DFT results

Compound; Symmetry; Theory; Conduction-band Fröhlich electron–phonon coupling constant; Binding energy of the electron polaron [meV]; Electron polaron mass [m_0]; Frohlich coupling strength for holes; Binding energy of the hole polaron [meV]; h⁺ polaron eff. mass [m_0]
rhombohedral MgTe; R-3m, rhombohedral; r2SCAN+rVV10 and r2SCAN; 0.684; 24; 0.44; 0.985; 36; 0.72